First-principles data

When the recoil ejection of SiBr from the surface of slab of Si(100)-(2×1) with each dimer atom capped by one H and 5.1 caps per nm² subsequently exchanged for Br (17.54 eV center-of-mass recoil of SiBr along the outward normal, with its Si atom 2.08 Å below the highest atom and 3 Si-Si bonds to the substrate, cell area 1.18 nm², T = 0 K, one trajectory) is calculated with r²SCAN molecular dynamics, the m(SiBr) within the atomic spheres at t = 9.35 fs is 0.00 Bohr magnetons, the m(SiBr) within the atomic spheres at t = 19.14 fs is 0.00 Bohr magnetons, the m(SiBr) within the atomic spheres at t = 29.24 fs is 0.00 Bohr magnetons, the m(SiBr) within the atomic spheres at t = 39.75 fs is 0.24 Bohr magnetons, the m(SiBr) within the atomic spheres at t = 52.6 fs is 0.15 Bohr magnetons and the m(SiBr) within the atomic spheres at t = 64.23 fs is 0.13 Bohr magnetons.